Calculations on an In atom (bonded to 5 O; 3.92 Å from the defect) at an O vacancy (charge +2; the missing O was bonded to 2 In and 2 Zn; nearest metals In at 2.2 Å, In at 2.4 Å, Zn at 2.7 Å, Zn at 2.9 Å and Zn at 3.1 Å) in amorphous InGaZnO4 cooled from the melt at 270 K/ps with r2SCAN (remark: such values missed their lab check, which had only other elements; a learned potential made the glass) yield a C_Q(¹¹⁵In) of 224 MHz and a ηQ of 0.87.
Calculations on the gas-phase AlH(CH3)2 + Zn(C2H5)2 ligand-exchange product complex before dissociation into Al(C2H5)(CH3)2 and ZnH(C2H5) (multiplicity: singlet) with PW6B95-D3(BJ)//ωB97X-D3(BJ) (remark: not checked against measurements) yield a relative enthalpy ΔH at 298 K (isolated reactants taken as zero) of -91.5 kJ mol⁻¹.
Calculations on an O monovacancy paired with an O monovacancy in rutile GeO2 (most stable geometry for each charge state) with r2SCAN (remark: not checked against measurements) yield a defect relaxation volume in charge state +2 at EF = E_VBM of 3.6 Å³, a relaxation volume for q = +2, EF at the CBM of 20.1 Å³, a strain derivative of the defect formation energy, dE_f/dε, for biaxial tension in the (001) plane, q = +2, EF at the VBM of -207 meV/% and a formation energy change per unit tensile strain under [100] uniaxial stress, q = +2, EF at the valence band maximum of -55 meV/%.
Calculations on the gas-phase dissociative electron attachment e⁻ + VO(OMe)3 → V(OMe)3⁻ + O with ωB97M-V//ωB97X-D3(BJ) (remark: not checked against measurements) yield a thermodynamic threshold energy at 0 K of 5.00 eV.
Calculations on CH3C adsorbed on Si-terminated IrSi(011) (axes b < a < c) with optB88-vdW//rev-vdW-DF2 (remark: the same calculation in rev-vdW-DF2 missed its lab check) yield a formation energy (reference species: CH4(g), H2(g)) of 2.13 eV.
Calculations on a Mo atom occupying an Al lattice site in sapphire (Al2O3) (most stable geometry for each charge state) with DD-r2SCAN (remark: the supercell may bias an open shell's anisotropy; not checked against measurements) yield a strain derivative of the formation energy in charge state 0 under tensile biaxial strain in the (001) plane of -266 meV/% and a ∂E_form/∂ε for [100] uniaxial loading with free lateral relaxation, tensile strain positive, charge 0 of -94 meV/%.
With ωB97M-V//ωB97X-D3(BJ), we obtain for the removal of NCO from gaseous Te(NCO)2 to leave Te(NCO) (remark: not checked against measurements) a bond cleavage energy at 0 K of 2.45 eV.
Calculations on electron ionization of gaseous TiH with loss of a neutral hydrogen atom to leave Ti⁺ + 2e⁻ with ωB97M-V//ωB97X-D3(BJ) (remark: not checked against measurements) yield a thermodynamic threshold energy at 0 K of 8.87 eV.